First-principles data

a W(110)/a-HfO₂/W(110) stack was studied in hybrid DFT (HSE06) (remark: one small model of the interface), where its areal density of electrons transferred to the electrode (Bader) equals -1.78 per nm².
Within RPBE//rev-vdW-DF2, SiH₃SiH₂ on N(CH₃)₂/Mo(110) at a precoverage of 2.7 N(CH₃)₂/nm² (simulation cell of 1.12 nm² in the surface plane) (remark: the same calculation in rev-vdW-DF2 missed its lab check on clean surfaces; the layer rearranges into a higher form than its reference, and a lower one may exist; an adsorbate has partly split; an adsorbed state may be short-lived) is found to have a formation energy relative to SiH₄(g) and H₂(g) of -1.63 eV and an adsorption energy difference from the bare surface (positive if weaker) of -0.03 eV.
An O atom (bonded to 1 In and 2 Ga; 2.83 Å from the defect) at an O vacancy (charge 0; the missing O was bonded to 3 In and 1 Ga; nearest metals In at 1.5 Å, In at 2.1 Å, Ga at 2.5 Å, In at 2.8 Å and Ga at 3.5 Å) in InGaZnO₄ in the amorphous state was studied in DFT (r2SCAN) (remark: not checked against measurements; a learned potential made the glass; with the core hole its sign may differ), where its O 1s binding energy shift without final-state effects, relative to the O average in the defect-free film equals 0.27 eV and its ΔEB(O 1s, initial state) with respect to the same site in the defect-free cell equals 0.12 eV.
A Si atom (bonded to 3 H and N, and to Si and Ti of the surface) of intact adsorbed trisilylamine on bare TiSi₂ (001) substrate (C54 phase) (at a coverage of 0.64/nm²) was studied in r2SCAN+rVV10 (remark: the thin slab distorts; the surface is metastable, as it has a lower form; at best metastable, as a reacted form is lower; a bond of the surface opens), where its min. Si-H bond distance equals 1.50 angstrom, its longest Si–H bond length equals 1.70 angstrom, its r(Si-N) equals 1.80 angstrom, its silicon–silicon bond length to the surface equals 2.46 angstrom, its r(Si_ads–Ti_surf) equals 2.63 angstrom and its perpendicular height above the outermost heavy atom of the adsorbate-free substrate equals 1.7 angstrom.
Within r2SCAN + Landauer transport, interstitial H at the Σ7 (321)[-111] symmetric tilt grain boundary in CsCl-type RuAl (number of solute atoms per unit GB area = 3.0 nm⁻²) (remark: this method missed its lab check on pure metals' clean boundaries; may not be converged) is found to have an impurity-induced excess boundary resistance (resistance × area) of 0.32 fΩ m², an ASR (area-specific resistance) of 1.44 fΩ m², an average reflection probability R of 66.3 % and a Landauer conductance per unit area of 0.4616 ×10¹⁵ S/m².
Within DFT-LDA, the perovskite phase of CaZrO₃ (coherent (001) layer, biaxial misfit strain um = 0%, single Pnma domain, pseudo-cubic axes ordered a ≤ b, strain-clamped response at 0 K) (remark: not checked against measurements) is found to have a lowest eigenvalue of ε(0) of 27.2, a middle eigenvalue of ε_static of 28.6 and a largest principal static dielectric constant of 57.6.
ScCd₃ [P6₃/mmc, #194] (r2SCAN-optimized geometry) was studied in r2SCAN + Boltzmann transport with a constant mean free path (remark: not checked against measurements), where its orbital contribution to the transverse MR ratio (3-axis avg., B·λ = 100 T·nm) equals 1.7 %, its orbital contribution to the transverse MR ratio (3-axis avg., B·λ = 1000 T·nm) equals 57 %, its orbital Δρ/ρ (B ∥ I, three-axis average, Bℓ = 100 T nm) equals 0.57 % and its orbital Δρ/ρ (B ∥ I, three-axis average, Bℓ = 1000 T nm) equals 14 %.
gaseous Lu(NEt2)3 was studied in PBE0-D3(BJ), where its interatomic distance between the central lutetium atom and the nitrogen atom of the ligand equals 2.134 angstrom, its IAO atomic charge at the Lu centre equals 1.10 e and its q_Bader(Lu), central atom equals 2.06 e.
Within r2SCAN+rVV10 on rescaled rev-vdW-DF2 geometries, Al/Co-terminated CoAl(110) with one Co atom 2.1 Å below the surface replaced by Ge (remark: the same calculation in rev-vdW-DF2 missed its lab check on pure metals; the slab may have a lower magnetic state; metastable, as a structure with a displaced host atom lies over 1 eV lower) is found to have a Ge_Co defect formation energy (μ_Ge from solid Ge, μ_Co from ferromagnetic bulk Co) of 1.77 eV and an energy of the impurity at this site relative to the same kind of site 4.1 Å deep (negative means more stable here) of -1.07 eV.
Within transition-state theory on rev-vdW-DF2//r2SCAN+rVV10, the reaction RuCp2 → C10H9Ru* + H* (by C-H scission; RuCp2 = bis(cyclopentadienyl)ruthenium) on TiN(111) + 1 ML O (next-layer N sites) + 1/3 ML H (on O) (supercell area 0.93 nm², p_gas = 10 Pa) (remark: this method missed its lab check on sticking probabilities; a structure isn't fully relaxed; the product can fall back, so it assumes a further step that takes 1 s; with estimated vibrations) is found to have a log10(r_net / s⁻¹) per site at 150 °C, competing reactions neglected of -30.3, a log10(r_net / s⁻¹) per site at 250 °C, competing reactions neglected of -24.5, a log10(r_net / s⁻¹) per site at 350 °C, competing reactions neglected of -21.5 and a log10(r_net / s⁻¹) per site at 450 °C, competing reactions neglected of -20.3.
a supported Rh_4 cluster on bare m-HfO₂(1̄11) (lowest-energy structure found, unreacted with the surface) was studied in r2SCAN+rVV10 (remark: this method missed its lab check; rests on an intact structure that is metastable against reacting with the surface), where its energy gain per atom on clustering of isolated adatoms (positive if clustering is favourable) equals 1.04 eV and its adatom detachment energy (one atom, final state an isolated adatom) equals 1.65 eV.
The reaction Si-CH3 + HBr → Si-Br + CH4 of one molecule with one Si-CH3 bond in hydrogenated amorphous silicon carbonitride (a-SiCN:H, 39 at.% H, Si₃₆N₂₂C₂₈H₅₄ cell) (representative scissile bond of 1.86 Å, attacked Si center bearing 2 N and 2 C, departing C bearing 3 H and 1 Si, angled 110°, 111° and 112° from that bond) was studied in r2SCAN+rVV10 (remark: this method missed its lab check on reaction energies; the glass is a bond-switching model), where its E(reacted glass) + E(gas-phase by-product) − E(pristine glass) − E(gas-phase reactant) equals -1.21 eV.
the gas-phase ligand-exchange TS for WOF₄ + Al(CH₃)₃ → WO(CH₃)F₃ + Al(CH₃)₂F (singlet channel, step 2 out of 2) was studied in ωB97X-D3(BJ), where its unsigned imaginary frequency νi equals 60 cm⁻¹ and its Hirshfeld fragment charge (first reactant) equals -0.21 e.
the gas-phase ion-pair formation e⁻ + SiMe2(nBu) → SiMe2⁻ + nBu⁺ (rearranged) + e⁻ was studied in r2SCAN-D4//ωB97X-D3(BJ) (remark: not checked against measurements), where its Eth (thermochemical, 0 K) equals 9.07 eV.
The reaction Ga-O-H* + HfCl4 → Ga-O-HfCl3* + HCl (next cycle's ligand exchange; following O-H* + GaMe3 → O-GaMe2* + CH4 and then O-GaMe2* + H2O → O-GaMe(OH)* + CH4 and then O-GaMe(OH)* + H2O → O-Ga(OH)2* + CH4; the grafted Ga is bonded to one O and one OH of the surface) on α-cristobalite SiO₂(101) with single silanols (one OH per surface Si) at 4.9 per nm² (1.63 nm² slab cell) was studied in HSE06-D3(BJ)//r2SCAN+rVV10 (remark: r2SCAN+rVV10 missed its lab check on barriers), where its activation energy from the adsorbed state equals 1.08 eV, its TS energy vs. separated reactants equals -0.74 eV, its Ea,rev (from adsorbed products) equals 0.02 eV and its energetic span δE, max(Ej − Ei) with state j after state i, desorption included equals 1.36 eV.
the prereaction complex for gas-phase formation of W(C₂H₅)I(CO)₅ from W(CO)₅ and CH₃CH₂I by oxidative addition (OA) (total electron spin 0) was studied in PBE0-D3(BJ)//ωB97X-D3(BJ) (remark: not checked against measurements), where its enthalpy relative to the separated reactants at 298 K equals -110.6 kJ mol⁻¹.
Within r2SCAN+rVV10, B-substituted wurtzite Al₀.₆₇Sc₀.₃₃N (8.33% cation-site substitution) ((0001) thin film under -1% biaxial strain, one quasirandom Al₂₈Sc₁₆B₄N₄₈ supercell) (remark: not checked against measurements) is found to have a κ⊥ (static, perpendicular to c, fixed strain) of 10.03 and an ε∥(0) for E ∥ c at fixed strain of 15.90.
Within hybrid DFT (HSE06), Al on N's site in wurtzite AlN [P63mc] (charge 0, spin 1, about C3v symmetry, nucleus: N with 4 Al at 1.86 to 1.92 Å, 3.4 Å from the atom with the most spin, mean of 3 alike) is found to have an a_iso(¹⁴N) of 1.89 MHz, an axial part b of the ¹⁴N hyperfine interaction (A∥ = a_iso + 2b) of 0.55 MHz, a ¹⁴N nuclear quadrupole coupling constant of -0.51 MHz, a ηQ of 0.74, a N↑ − N↓ in the atom's Voronoi cell of 0.019 electrons and a net s-electron spin within the atom's projector augmented-wave sphere of 0.001 electrons.
Within transition-state theory on rev-vdW-DF2//r2SCAN+rVV10, the reaction N-H* + Ru(PhEt)(Et-chd) → N-Ru(Et-chd)(PhEt·H)* (Ru(PhEt)(Et-chd) = (1-ethyl-1,4-cyclohexadiene)(ethylbenzene)ruthenium) at a full inhibitor layer of acetic acid (bound by AcOH + NH2* → C2H3O2* + NH3; 4.3 per nm²) on amorphous Si3N4 with 4.3 NH2 and 4.3 NH per nm² (1.16 nm² cell, gas at 10 Pa) (remark: not checked against measurements; crowded by its periodic images; its edge-sharing tetrahedra may be unusually reactive; one patch of a glass that a learned potential made; the product can fall back, so it assumes a further step that takes 1 s; the slab has a lower form; with estimated vibrations) is found to have a log10(r_net / s⁻¹) per site at 150 °C, competing reactions neglected of -41.0, a log10(r_net / s⁻¹) per site at 250 °C, competing reactions neglected of -36.2 and a log10(r_net / s⁻¹) per site at 350 °C, competing reactions neglected of -32.9.
Within RPBE+D4, C at the coincidence interface of Rh(111) with two sheets of graphene (one solute atom per 0.81 nm², matched at 13:16 surface cells, rotated by 13.9°, graphene strained by -1.6% and -1.6%) (remark: the same calculation in r2SCAN missed its lab check; an idealized interface, with no sites tried inside the graphene) is found to have a Δ(2γ_int) per solute atom in the Rice-Wang model, solute on the Rh fracture surface (negative = embrittling) of -0.32 eV.
Within harmonic transition-state theory on r2SCAN+rVV10//rev-vdW-DF2, the reaction Ni(iPr-amd)* → Ni* + iPr-amd* on Si-terminated NiSi2(111) (iPr-amd: N,N'-diisopropylacetamidinate) (remark: the same calculation in rev-vdW-DF2 missed its lab check on barriers; the surface itself rearranges; the barrier may be too low, as DFT didn't follow the whole path) is found to have a decadic logarithm of the forward rate coefficient in s⁻¹ at 200 °C of -4.5, a decadic logarithm of the forward rate coefficient in s⁻¹ at 300 °C of -1.4, a decadic logarithm of the forward rate coefficient in s⁻¹ at 400 °C of 0.8 and a log10 of the reverse rate coefficient in s⁻¹ per surface site at 300 °C, for unit coverages of the reacting species of 3.5.
Within HSE06 on r2SCAN geometries, an O atom (bonded to 3 In and 1 Zn; 3.88 Å from the defect) at an O vacancy (charge +2; the missing O was bonded to 4 In and 1 Zn; nearest metals Zn at 2.2 Å, In at 2.5 Å, In at 2.6 Å, In at 2.7 Å and In at 2.8 Å) in amorphous indium zinc oxide with an atomic In:Zn ratio of 5:1 (remark: such values missed their lab check; a learned potential made the glass) is found to have a C_Q(¹⁷O) of -1.81 MHz.
The model's 6 O atoms bonded to two Hf and one Ge in the amorphous HfO2 in a stack of HfO₂/Ge(001) interface was studied in PBEsol on HSE06 geometries (remark: atoms' shifts narrowly missed their lab check; one small model of the interface), where its mean initial-state O 1s binding energy shift relative to the average in the amorphous HfO₂ interior equals 0.74 eV, its min. initial-state O 1s CLS (vs. a-HfO₂ interior average) equals 0.30 eV and its upper end of the range of initial-state O 1s binding-energy shifts from the average line inside the a-HfO₂ equals 1.11 eV.
Within PBE0-D3(BJ), gaseous GaCl2(NiPr2) is found to have an interatomic distance between the central gallium atom and the chlorine atom of the ligand of 2.127 angstrom, an interatomic distance between the central gallium atom and the nitrogen atom of the ligand of 1.790 angstrom, an IAO atomic charge at the Ga centre of 0.83 e and a q_Bader(Ga), central atom of 1.61 e.
The etch step (*Ge)(*GeH)2GeH + NH3(g) → (*Ge)(*GeH)GeH(NH2) + *GeH2 (NH3 breaking the Ge-Ge chain bond) on H-terminated Ge(110) (one H per surface Ge atom) (periodic slab with a lateral area of 1.36 nm²) was studied in r2SCAN+rVV10 (remark: this method missed its lab check on barriers), where its activation energy from the adsorbed state equals 1.89 eV, its ETS (relative to separated reactants) equals 1.72 eV, its reverse barrier height equals 0.53 eV and its overall activation barrier ΔE‡ (largest uphill difference between any state and a subsequent one) equals 1.89 eV.
H_i in a-In-Ga-O (In:Ga = 2:1) (site-averaged value) was studied in HSE06 + transition-state theory with r2SCAN prefactors (remark: a learned potential made the glass; not checked against measurements), where its common logarithm of the proton jump frequency in s⁻¹ from one O to another over the lowest barrier, charge state +1, at 100 °C equals 4.3, its common logarithm of the proton jump frequency in s⁻¹ from one O to another over the lowest barrier, charge state +1, at 250 °C equals 6.8 and its common logarithm of the proton jump frequency in s⁻¹ from one O to another over the lowest barrier, charge state +1, at 400 °C equals 8.2.
the gas-phase reaction InH2(NEtMe) → InH3 + MeN=CHMe was studied in PBE0-D3(BJ), where its imaginary frequency of the transition state (absolute value) equals 781 cm⁻¹, its r‡(C···H), breaking equals 1.657 angstrom, its r‡(In···N), breaking equals 2.275 angstrom and its forming In-H bond length in the transition state equals 1.900 angstrom.
Within DFT (r2SCAN), an O atom (bonded to 2 In and 1 Ga; to 2 In and 2 Ga without the defect; 2.64 Å from the defect) at an O vacancy (charge 0; the missing O was bonded to 4 In; nearest metals In at 1.7 Å, In at 2.1 Å, In at 2.5 Å, In at 2.6 Å and Ga at 3.8 Å) in amorphous In-Ga oxide (In:Ga = 1:1) (remark: such values missed their lab check; a learned potential made the glass; includes a lasting rearrangement of the glass; the sign means little, as η is near 1) is found to have a C_Q(¹⁷O) of -1.27 MHz and an asymmetry parameter η of the electric field gradient tensor of 0.99.
the reaction Ti(CH3CH(CH3)O)4* + H* → Ti(CH3CH(CH3)O)3* + CH3CH(CH3)OH* on Al-terminated Al3Ti(110) was studied in optB88-vdW//rev-vdW-DF2 (remark: the same calculation in rev-vdW-DF2 missed its lab check; the saddle is only one stage's, and another may be higher; DFT didn't follow the whole path), where its Ea relative to separately adsorbed reactants equals 1.98 eV.
One H2 molecule in Al₃O₃N in the amorphous state (TS at one cell's bottleneck, 5 Al/2 N/3 O ring, center 1.67 Å from nearest undisplaced glass atom, min. contact H–O 1.71 Å) was studied in r2SCAN+rVV10 (remark: a learned potential made the glass; bonds of the glass change; for the intact gas, which may also react with the glass), where its highest harmonic normal-mode frequency of the gas species with the glass network fixed equals 4160 cm⁻¹, its 2nd highest harmonic frequency of the guest (host atoms fixed) equals 1230 cm⁻¹, its 3rd highest harmonic frequency of the guest (host atoms fixed) equals 920 cm⁻¹, its 4th highest harmonic normal-mode frequency of the gas species with the glass network fixed equals 880 cm⁻¹ and its 5th highest harmonic normal-mode frequency of the gas species with the glass network fixed equals 620 cm⁻¹.
the O* adlayer on NiSi(010) (Ni/Si termination, b < a < c) (simulation cell of 1.16 nm² in the surface plane) was studied in rev-vdW-DF2 (remark: not checked against measurements; the surface itself rearranges), where its mean formation energy per adsorbate at 6.9 per nm², against O₂(g) equals -3.59 eV, its mean formation energy per adsorbate at 10.4 per nm², against O₂(g) equals -3.56 eV, its mean formation energy per adsorbate at 11.3 per nm², against O₂(g) equals -3.49 eV, its mean formation energy per adsorbate at 12.1 per nm², against O₂(g) equals -3.44 eV and its mean formation energy per adsorbate at 13.9 per nm², against O₂(g) equals -3.35 eV.
Within rev-vdW-DF2, N₂ dissociation (N₂* → 2 N*) on Rh(111) with 7.9 preadsorbed NH per nm² (simulation cell of 1.01 nm² in the surface plane) (remark: the layer rearranges into a higher form than its reference, and a lower one may exist) is found to have a transition-state N–N bond length for the bond being broken of 1.85 angstrom, a rigid-slab imaginary frequency at the first-order saddle point, given as a positive number of 547 cm⁻¹, a net QTAIM charge on the adsorbate in the transition state of -1.08 e and a change in forward activation energy on including zero-point energy of -0.07 eV.